Simulation summary

DFT-HSE06 gives a (11-20) slab of PbZnSSe [P3m1] (7.9 Å slab) (remark: doubtful: the cells may differ in a second way, such as a distortion that only some of them made, so their differences needn't come from the stated change) an ionization potential of 5.82 eV.

DFT-PBE predicts that a (110) slab of SrAg2 [Imma] (10.1 Å slab) (remark: doubtful: it includes the strain energy of another functional's geometry) has a surface energy of 0.88 J/m2.

PBEsol+D3(BJ) predicts that fluorite-type Al2Cu has a density of states within about 0.2 eV of the Fermi level of 0.272 states/eV per atom and a mean Fermi velocity of 11.83 10⁵ m/s.

DFT-PBEsol predicts that neutral Vac_Ta in ordered Ta0.5Nb0.5N [P-3m1] (32-atom simulation cell) has a mean outward shift of the defect site's first shell of neighbours of 0.041 Å and a largest shift of a host atom of 0.073 Å.